Calculated properties

CaAu2AgZn2 (P-3m1), -1% biaxial strain in the (0001) plane
functional: r2SCAN+SOC
atomic volume: 18.9 Å³/atom

RbAgHfF6 (rubidium silver hafnium fluoride) (No. 149), using the KAgHfF6 cell parameters
functional: PBEsol
frequency of the lowest Γ-point optical mode (negative values denote imaginary frequencies): -26.80 cm-1
average high-frequency dielectric constant: 2.197
static refractive index n(0) averaged over directions: 1.482
birefringence (n_e − n_o): -0.073

Ni3Cu2Ge (nickel copper germanide) (No. 65)
functional: MACE-MPA-0 (machine-learned potential)
frequency of the lowest Γ-point optical mode (negative values denote imaginary frequencies): 121.6 cm-1

Sr2PbS4 (strontium lead sulfide) (No. 11)
functional: PBEsol
electron effective mass: 0.34 m0